Computed values

At the r2SCAN on HSE06 geometries level, the C-Ge pair (CN–GeAl) in aluminum nitride (AlN) (charge +1, spin 1/2, about Cs symmetry, nucleus: Al with 3 N at 1.86 to 1.88 Å and 1 C at 2.10 Å, 2.1 Å from the atom with the most spin) (remark: the isotropic part lacks core polarization) shows an isotropic hyperfine parameter a for ²⁷Al of 14.2 MHz and a b(²⁷Al) = (A∥ − A_iso)/2 of 14.6 MHz.